First-principles data

When O at a vacancy of Pt near Pt on Si's site in platinum silicide (PtSi) in Pnma, No. 62 is calculated with PBEsol (remark: not checked against measurements; the crystal distorts easily, so it may depend on the cell; may not be converged with the cell's size; may depend on the cell's size), the formation energy relative to that of off-center O on Si's site is -0.85 eV.